Calculated properties

Within r²SCAN, trigonal Sc$_{2}$SBr$_{2}$ [P3m1, no. 156] (element: S, hole: whole) is found to have a distance of the first peak above the first inflection of 1.6 eV.
cubic Mn$_{17}$Fe$_{12}$ (100) [I-43m, no. 217] was studied in r²SCAN, where its surface energy equals 2.0 J/m2.
CaNb2O4 [Pbcm] was studied in DD-r²SCANH with spin-orbit coupling, where its calculated band gap equals 2.2 eV.
Experiment gives NbO2 (I41/a) an electronic permittivity of 7.2 (low-temperature phase (distorted rutile), in the basal plane, 298 K, IR reflectance oscillator fit). Within r²SCANh, α-niobium(IV) oxide is found to have an electronic permittivity of 7.55, a lowest optical vibration at Γ of 73 cm⁻¹ and a highest vibration at Γ, with the longitudinal shift of 819 cm⁻¹.
orthorhombic CaRhAs$_{2}$ [Cmcm, no. 63] was studied in r²SCAN+rVV10, where its density equals 6.15 g/cm³, its energy above competing phases equals 92 meV/atom, its cohesive energy equals 4.39 eV/atom and its states at Fermi level equals 0.34 per eV per atom.
CuAu-ordered In$_{0.5}$Al$_{0.5}$As [P-4m2, no. 115] was studied in Boltzmann equation in r²SCAN+rVV10, where its share of the lattice thermal conductivity that is tunnelling between modes at 300 K by the Boltzmann equation in r2SCAN equals 0.16 %, its ratio of the best direction's lattice thermal conductivity to the worst's at 300 K by the Boltzmann equation in r2SCAN equals 1.34, its lattice thermal conductivity in its worst direction at 300 K by the Boltzmann equation in r2SCAN equals 20.08 W/(m K), its mean width of the phonons, as a share of their frequency, at 300 K by the Boltzmann equation in r2SCAN equals 0.47 % and its mean lattice thermal conductivity at 300 K by the Boltzmann equation in r2SCAN equals 24.70 W/(m K).
tetragonal Nd$_{2}$Be$_{2}$SiO$_{7}$ [P-42$_{1}$m, no. 113] was studied in r²SCAN, where its electronic permittivity by r2SCAN equals 3.49.
Within r²SCAN, for the best-conducting or the mean polarisation, ScReSi [Pnma] (remark: above a zero of ε1 at 0.66 eV that is too damped to count) is found to have an energy of the lowest plasmon for the best-conducting or the mean polarisation of 19.73 eV.